DFT results

formula, symmetry, theory, result
BaLu2O4, "Cmcm, no. 63", DFT (r2SCAN), band-gap shift per unit pressure -16.5 meV/GPa; calculated volumetric deformation potential of the energy gap 2.19 eV; calculated derivative of the smallest direct gap with respect to ln V 2.25 eV; bulk modulus (K) 133 GPa
CsPb3Br7, "C2/m, no. 12", r²SCAN+rVV10, band-gap shift per unit pressure -42.7 meV/GPa; calculated volumetric deformation potential of the energy gap 0.95 eV; calculated derivative of the smallest direct gap with respect to ln V 1.32 eV; bulk modulus (K) 22.2 GPa
Mn3In2F8, "C2/m, no. 12", r²SCAN+U+rVV10, band-gap shift per unit pressure -154 meV/GPa; calculated volumetric deformation potential of the energy gap 2.57 eV; calculated derivative of the smallest direct gap with respect to ln V 2.16 eV; d ln M/d ln V 0.01; bulk modulus (K) 16.7 GPa
LaSi2P6, "Cmc2_1, no. 36", DFT (r2SCAN), band-gap shift per unit pressure -28.6 meV/GPa; calculated volumetric deformation potential of the energy gap 1.85 eV; calculated derivative of the smallest direct gap with respect to ln V 1.81 eV; bulk modulus (K) 64.7 GPa
ZnAu2O4, "I4_1/amd, no. 141", DFT (r2SCAN), band-gap shift per unit pressure -24.8 meV/GPa; calculated volumetric deformation potential of the energy gap 1.47 eV; calculated derivative of the smallest direct gap with respect to ln V -0.24 eV; bulk modulus (K) 59.5 GPa
elpasolite K2NaLuF6, -, DFT (r2SCAN), band-gap shift per unit pressure 46.0 meV/GPa; calculated volumetric deformation potential of the energy gap -2.02 eV; calculated derivative of the smallest direct gap with respect to ln V -2.02 eV; bulk modulus (K) 44.0 GPa
monoclinic caesium tin chloride, -, r²SCAN+rVV10, band-gap shift per unit pressure -231 meV/GPa; calculated volumetric deformation potential of the energy gap 2.86 eV; calculated derivative of the smallest direct gap with respect to ln V 2.76 eV; bulk modulus (K) 12.4 GPa
C11H11N3S2, P-1, r²SCAN+rVV10, band-gap shift per unit pressure -101 meV/GPa; calculated volumetric deformation potential of the energy gap 1.21 eV; calculated derivative of the smallest direct gap with respect to ln V 1.22 eV; bulk modulus (K) 11.9 GPa
lanthanum dioxide carbonate (La2O2(CO3)), "Cmcm, no. 63", DFT (r2SCAN), band-gap shift per unit pressure 13.4 meV/GPa; calculated volumetric deformation potential of the energy gap -1.50 eV; calculated derivative of the smallest direct gap with respect to ln V -1.48 eV; bulk modulus (K) 113 GPa
Ag2PdF6, P-31m, DFT (r2SCAN), band-gap shift per unit pressure -18.6 meV/GPa; calculated volumetric deformation potential of the energy gap 1.42 eV; calculated derivative of the smallest direct gap with respect to ln V 1.40 eV; bulk modulus (K) 76.4 GPa
C7H15NO3, P21, r²SCAN+rVV10, band-gap shift per unit pressure 8.6 meV/GPa; calculated volumetric deformation potential of the energy gap -0.13 eV; calculated derivative of the smallest direct gap with respect to ln V -0.28 eV; bulk modulus (K) 15.1 GPa
CuMgO2, "I4_1/amd, no. 141", DFT (r2SCAN), band-gap shift per unit pressure 0.8 meV/GPa; calculated volumetric deformation potential of the energy gap -0.11 eV; calculated derivative of the smallest direct gap with respect to ln V -0.61 eV; d ln M/d ln V 0.07; bulk modulus (K) 139 GPa
MnGa2MoO8, "Cmmm, no. 65", r²SCAN+U, band-gap shift per unit pressure 2.5 meV/GPa; calculated volumetric deformation potential of the energy gap -0.47 eV; calculated derivative of the smallest direct gap with respect to ln V -0.47 eV; d ln M/d ln V 0.41; bulk modulus (K) 189 GPa
Ba3Ga2Ge4O14, "P321, no. 150", DFT (r2SCAN), band-gap shift per unit pressure 45.5 meV/GPa; calculated volumetric deformation potential of the energy gap -5.05 eV; calculated derivative of the smallest direct gap with respect to ln V -5.00 eV; bulk modulus (K) 111 GPa
silver metaniobate (AgNbO3), "Cmcm, no. 63", DFT (r2SCAN), band-gap shift per unit pressure -21.7 meV/GPa; calculated volumetric deformation potential of the energy gap 3.85 eV; calculated derivative of the smallest direct gap with respect to ln V 3.85 eV; bulk modulus (K) 178 GPa
Zn2Sn3O8, "C2/m, no. 12", DFT (r2SCAN), band-gap shift per unit pressure 34.6 meV/GPa; calculated volumetric deformation potential of the energy gap -4.40 eV; calculated derivative of the smallest direct gap with respect to ln V -3.93 eV; bulk modulus (K) 127 GPa